Task: estimate the r2SCAN+rVV10 result for orthorhombic NaLaZnTe$_{3}$ (Cmcm, #63).
Answer: occupied Te 5s band center relative to the valence band maximum -10.28 eV, Te 5p electron count per atom (filled states) 4.8 and occupied Te 5p band center relative to the valence band maximum -1.68 eV

Task: estimate the r2SCAN+U+rVV10 result for Co2NpCl8 (C2/c).
Answer: occupied Cl 3p band center relative to the valence band maximum -2.25 eV

Q: What does DFT-r2SCAN give for tetragonal Mn$_{3}$Ga$_{2}$Cr$_{12}$Se$_{24}$ (I$\bar{4}$m2, #119)?
A: The occupied Cr 3d band center relative to the valence band maximum is -2.28 eV, the Se 4p electron count per atom (filled states) is 4.7 and the occupied Se 4p band center relative to the valence band maximum is -3.03 eV.

Q: What does r2SCAN+rVV10 give for monoclinic YbBrCl$_{2}$ (C2/m, #12)?
A: The occupied Cl 3p band center relative to the valence band maximum is -1.74 eV.

Task: estimate the DFT-r2SCAN result for Li2ZnGeS4 (Pna21).
Answer: occupied S 3p band center relative to the valence band maximum -1.81 eV

Task: estimate the r2SCAN+rVV10 result for orthorhombic Tl$_{2}$MgBrCl$_{3}$ (Immm, #71).
Answer: occupied Cl 3p band center relative to the valence band maximum -1.80 eV

Task: estimate the r2SCAN+rVV10 result for monoclinic RbNa$_{3}$Tl$_{2}$I$_{6}$ (C2/m, #12).
Answer: occupied I 5p band center relative to the valence band maximum -1.47 eV

Q: What does r2SCAN+rVV10 give for K2PbSeS (P21/m)?
A: The occupied Se 4p band center relative to the valence band maximum is -1.58 eV, the S 3p electron count per atom (filled states) is 5.1 and the occupied S 3p band center relative to the valence band maximum is -1.51 eV.

Q: What does r2SCAN+rVV10 give for SiC3H9Cl (P21/m)?
A: The occupied Cl 3p band center relative to the valence band maximum is -1.39 eV.

Q: What does r2SCAN+rVV10 give for monoclinic K$_{3}$Sc$_{2}$VSe$_{6}$ (C2/m, #12)?
A: The occupied Se 4p band center relative to the valence band maximum is -2.14 eV.

Q: What does r2SCAN+rVV10 give for monoclinic K$_{2}$AgLaBr$_{6}$ (P2$_{1}$/c, #14)?
A: The occupied La 4f band center relative to the valence band maximum is -1.28 eV, the Br 4p electron count per atom (filled states) is 5.5 and the occupied Br 4p band center relative to the valence band maximum is -1.79 eV.

Task: estimate the r2SCAN+rVV10 result for orthorhombic Tl$_{2}$CuVS$_{4}$ (Fddd, #70).
Answer: occupied V 3d band center relative to the valence band maximum -2.66 eV, S 3p electron count per atom (filled states) 4.6 and occupied S 3p band center relative to the valence band maximum -2.65 eV